Simulation summary

* tetragonal MoNb2Si2 (space group #127): PET-OMat-S (machine-learned potential) bulk modulus 200 GPa
* tetragonal AlNaSe2 (space group #122): DFT (r2SCAN) bulk modulus 32 GPa
* orthorhombic CaCsHClF (space group #47): DFT (r2SCAN) bulk modulus 32 GPa
* rhombohedral ZrLa2SrO6 (space group #146): DFT (PBEsol) bulk modulus 110 GPa
* tetragonal AgPd2W (space group #123): hybrid DFT (HSE06) bulk modulus 174 GPa
* In4AlP3As2 (space group Imm2): MACE-MPA-0 (machine-learned potential) bulk modulus 67 GPa
* monoclinic GaAl3As2PBi (space group #8): PET-OMAD-S (machine-learned potential) bulk modulus 60 GPa
* monoclinic Mo4CrTa (space group #10): DFT (PBEsol) bulk modulus 262 GPa
* trigonal AgScTe2 (space group #164): PET-MAD-S 1.6+D3(BJ) (machine-learned potential) bulk modulus 59 GPa
* orthorhombic ordered Ni4Zn2.5Hg0.5Ge (space group #65): PET-OMat-S (machine-learned potential) bulk modulus 143 GPa
* tetragonal AuPd2Fe (space group #123): DFT (r2SCAN) (remark: doubtful: it relaxed to a cell whose proportions differ from the given one's by over 8%) bulk modulus 168 GPa
* Ag5Cu2Al7 (space group P-6m2): DFT (PBEsol) bulk modulus 110 GPa
* trigonal Cu2Ni3Co (space group #156): DFT (PBEsol) bulk modulus 209 GPa
* orthorhombic CuAu2Ag4 (space group #71): DFT (PBEsol) bulk modulus 140 GPa
* Nb8CN4 (space group P4/mmm): hybrid DFT (HSE06) bulk modulus 284 GPa
* Ca4CoNiO6 (space group C2/m): CHGNet 0.3.0 (machine-learned potential) bulk modulus 88 GPa